Simulation summary

| Formula | Symmetry | Case | Method | Remark | Result |
|---|---|---|---|---|---|
| NaBa3RuO6 | R-3c | substitutional Cs impurity at the Ba site, 1 out of 12 | DD-RSH-CAM | not the ground state | calculated largest Eg near the Fermi energy 2.442 eV; calculated energy separation between the highest filled and lowest empty states 0.766 eV; net μ_spin per cell 11 Bohr magnetons; maximum site-projected spin moment 1.992 Bohr magnetons |
| Sc5SbTe4 | I4/m | (001) facet, 8.7-Å-thick slab | LDA | - | DOS within ~0.2 eV of EF 0.707 states/eV per atom |
| BaPt4B4 | I4/m | (001) facet, 5.3-Å-thick slab | r²SCAN+SOC | - | DOS within ~0.2 eV of EF 0.454 states/eV per atom |
| ZrNi4P2 | P42/mnm | (001) surface, 7.1 Å film | MACE-MPA-0 (machine-learned potential) | - | specific surface energy 1.99 J/m^2 |
| Heusler CeCu2In | - | neutral antisite Cu on the Ce sublattice, 32-atom host supercell, chemical potentials taken from the elemental phases | BEEF-vdW | doubtful: it includes the strain energy of another functional's geometry | ΔEf 1.45 eV |
| Cs3AgF4 | Immm | (100) facet, 6.0-Å-thick slab | WC | doubtful: it includes the strain energy of another functional's geometry | specific surface energy 0.40 J/m^2 |
| CaLaNi4In2 | Pmm2 | neutral La-on-In antisite (site 1 of 2), 32-atom cell, from the pure elements | BLYP | doubtful: it includes the strain energy of another functional's geometry | ΔEf 1.24 eV |
| SnPtSe4 | P-3m1 | substitutional Al impurity at the Pt site, x_Al = 12.5% | r²SCAN+D3(BJ) | - | calculated energy separation between the highest filled and lowest empty states 0.000 eV |
| NaLuO2 | R-3m | (11-20) facet, 9.9-Å-thick slab | HSE06 | - | calculated direct gap Eg,dir 3.683 eV |
| ordered ZrSe1.5Te0.5 | - | neutral vacancy on the Se sublattice (site 1 of 3) in a sheet, 36 atoms per supercell | r2SCAN | - | vertical height h between the lowest and highest atoms 3.636 angstrom; avg. 1NN radial relaxation around the defect (+ outward, − inward) 0.435 angstrom; maximum host-atom displacement Δr_max 0.446 angstrom |
| PdCrO4 | Cmmm | - | TM | - | DOS within ~0.2 eV of EF 0.402 states/eV per atom; spin polarisation of the electronic states near the Fermi level 75.06 %; maximum site-projected spin moment 1.917 Bohr magnetons |
| CaZnPH | P6_3mc | (11-20) facet, 7.9-Å-thick slab | HISS | - | VBM depth below vacuum 4.86 eV |